1. RbTl2Bi3Te6 [P-3m1]: r2SCAN+rVV10 formation enthalpy -0.47 eV per atom
2. Ba2LuNbO6 [#225]: HSE06 formation enthalpy -3.21 eV per atom
3. rock-salt LiBr [Fm-3m]: r2SCAN+U+rVV10 formation enthalpy -1.74 eV per atom [observed: formation enthalpy = -83.9 kcal/mol (NaCl type, 298 K)]
4. KAgNpS3 [#63]: r²SCAN formation enthalpy -1.45 eV per atom
5. MgV8O9 [#2]: r²SCAN formation enthalpy -2.30 eV per atom
6. AcHfF7 [R3]: r²SCAN formation enthalpy -4.25 eV per atom
7. BaCuAs [#187]: r²SCAN formation enthalpy -0.90 eV per atom
8. chromyl fluoride [#42]: r2SCAN+rVV10 formation enthalpy -2.04 eV per atom
9. sodium tetrafluoroborate [#82]: r²SCAN formation enthalpy -3.11 eV per atom [observed: NaBF4 (Cmcm): formation enthalpy = -1844.7 kJ/mol, or -3.1865 eV/atom (298 K)]
10. TaMnB [#189]: r²SCAN formation enthalpy -0.57 eV per atom
11. Ti2Be [#123]: r2SCAN+rVV10 formation enthalpy 0.19 eV per atom
12. thortveitite-type manganese pyrovanadate: PBE formation enthalpy -2.08 eV per atom
13. NaYFe2O6 [#11]: r2SCAN+U formation enthalpy -2.11 eV per atom
14. YThFe4Ge4 [#123]: r²SCAN formation enthalpy -0.45 eV per atom
15. wurtzite cadmium oxide: r²SCAN formation enthalpy -1.18 eV per atom [observed: CdO (monteponite, Fm-3m): formation enthalpy = -61.7 kcal/mol, or -1.34 eV/atom (298 K)]
16. K3AgTe2 [#167]: r²SCAN formation enthalpy -0.97 eV per atom
17. Li2SrTe2 [P-3m1]: PBE formation enthalpy -1.33 eV per atom
18. Tl4HgTe3 [I4/mcm]: r²SCAN formation enthalpy -0.27 eV per atom
19. CsPbTaO4 [Pnma]: HSEsol formation enthalpy -2.16 eV per atom
20. Cs3As3P4 [#8]: r²SCAN formation enthalpy -0.48 eV per atom
21. PtRh2Te4 [R-3m]: r2SCAN+rVV10 formation enthalpy -0.29 eV per atom
22. WCoSi [#62]: r²SCAN formation enthalpy -0.30 eV per atom
23. K2CrMnP2 [#49]: r²SCAN formation enthalpy -0.56 eV per atom
24. Li4SnS4 [Fmm2]: PBEsol formation enthalpy -0.99 eV per atom
25. FeF2·2H2O [#71]: r2SCAN+rVV10 formation enthalpy -1.46 eV per atom
26. ditellurium chloride [#12]: r²SCAN formation enthalpy -0.29 eV per atom
27. RhInSn [#216]: r²SCAN formation enthalpy -0.41 eV per atom
28. PtSn2S6 [#162]: r²SCAN formation enthalpy -0.51 eV per atom
29. LaNi3P2 [#191]: r²SCAN formation enthalpy -0.72 eV per atom
30. perovskite potassium nickel trifluoride: r2SCAN+U+rVV10 formation enthalpy -2.68 eV per atom
31. AgUF6 [#132]: r2SCAN+U formation enthalpy -3.13 eV per atom
32. NaTl2FeCl6 [Fm-3m]: r2SCAN+rVV10 formation enthalpy -1.40 eV per atom